Computed values

| formula | space group | system | theory | maximum PM-phase persistent d-shell moment [Bohr magnetons] | largest instantaneous d-shell moment m_inst [Bohr magnetons] |
|---|---|---|---|---|---|
| Heusler AlCo₂Ti | - | Sc replacing Ti, 1 in 8 | PBEsol+DMFT | 0.334 | 1.582 |
| δ-AuSn | P63/mmc | Cr substituting for Au, 1 in 16 | PBEsol+DMFT | 3.932 | 4.073 |
| intermetallic La₂IrRh₂Hg | C2/m | - | PBEsol+DMFT | 0.058 | 1.203 |
| CrTi₄CN₄ | R3m | neutral C interstitial, 40-atom cell | PBEsol+DMFT | 2.387 | 2.745 |